Computed values

| Crystal | Symmetry | Method | Remark | Maximum zone-center phonon frequency (no LO-TO splitting) [cm⁻¹] |
|---|---|---|---|---|
| W-Mo-Pt compound WMo2Pt2 | I4mm, no. 107 | PET-OMat-S (machine-learned potential) | without LO-TO splitting | 235 |